PbAgRb2Br5 (Cmc2_1, no. 36)
functional: r2SCAN+rVV10
nearest-neighbour bond length d(Ag–Br): 2.61 Å
nearest-neighbour bond length d(Pb–Br): 3.01 Å
nearest-neighbour bond length d(Rb–Br): 3.33 Å

PtTi5Sb2 (I4/mcm, no. 140)
functional: r²SCAN
dNN(Pt–Pt): 2.63 Å
dNN(Ti–Ti): 2.63 Å
nearest-neighbour bond length d(Ti–Pt): 2.73 Å
nearest-neighbour bond length d(Ti–Sb): 2.74 Å

Ga4AgCu3Sr2 (P-4m2, no. 115)
functional: r²SCAN
nearest-neighbour bond length d(Cu–Ga): 2.52 Å
nearest-neighbour bond length d(Ag–Ga): 2.57 Å
nearest-neighbour bond length d(Sr–Ga): 3.30 Å

Zn4PdY (F-43m, no. 216)
functional: r²SCAN
dNN(Zn–Zn): 2.55 Å
nearest-neighbour bond length d(Pd–Zn): 3.02 Å
nearest-neighbour bond length d(Y–Zn): 3.03 Å

LiBH2 (Cm)
functional: r²SCAN
nearest-neighbour bond length d(B–H): 1.25 Å
nearest-neighbour bond length d(Li–H): 1.86 Å

MnGa2Se3S (P1)
functional: r²SCAN
nearest-neighbour bond length d(Ga–S): 2.30 Å
nearest-neighbour bond length d(Ga–Se): 2.41 Å
nearest-neighbour bond length d(Mn–S): 2.42 Å

Ga2Sc3 (P4/mbm, no. 127)
functional: r²SCAN
dNN(Ga–Ga): 2.54 Å
nearest-neighbour bond length d(Sc–Ga): 2.84 Å

YbPrSe3 (Cmcm, no. 63)
functional: r2SCAN+rVV10
nearest-neighbour bond length d(Yb–Se): 2.73 Å
nearest-neighbour bond length d(Pr–Se): 2.94 Å

Co2Sr2Ge2C (C2/m, no. 12)
functional: r²SCAN
nearest-neighbour bond length d(Co–C): 1.74 Å
nearest-neighbour bond length d(Co–Ge): 2.36 Å
nearest-neighbour bond length d(Sr–C): 2.80 Å

YGe3 (Cmcm, no. 63)
functional: r²SCAN
dNN(Ge–Ge): 2.47 Å
nearest-neighbour bond length d(Y–Ge): 2.97 Å

C8H12FNO4S (P-1, no. 2)
functional: r2SCAN+rVV10
nearest-neighbour bond length d(H–O): 0.97 Å
nearest-neighbour bond length d(C–H): 1.08 Å
nearest-neighbour bond length d(C–O): 1.25 Å
nearest-neighbour bond length d(C–N): 1.34 Å
nearest-neighbour bond length d(O–S): 1.43 Å
nearest-neighbour bond length d(S–F): 1.59 Å

TlHg2CdF8 (Pmmm)
functional: r²SCAN
nearest-neighbour bond length d(Cd–F): 2.35 Å
nearest-neighbour bond length d(Hg–F): 2.40 Å
nearest-neighbour bond length d(Tl–F): 2.40 Å

Pt7V (I4/mmm, no. 139)
functional: r²SCAN
dNN(Pt–Pt): 2.72 Å
nearest-neighbour bond length d(V–Pt): 2.72 Å

Ag3CaTe3 (R-3, no. 148)
functional: r2SCAN+rVV10
nearest-neighbour bond length d(Ag–Te): 2.80 Å
nearest-neighbour bond length d(Ca–Te): 3.14 Å

Ru3TiHf2 (P4/mmm, no. 123)
functional: r²SCAN
nearest-neighbour bond length d(Ti–Ru): 2.70 Å
nearest-neighbour bond length d(Hf–Ru): 2.78 Å

AgCeTlS3 (Cmcm, no. 63)
functional: r2SCAN+rVV10
nearest-neighbour bond length d(Ag–S): 2.47 Å
nearest-neighbour bond length d(Ce–S): 2.74 Å
nearest-neighbour bond length d(Tl–S): 3.12 Å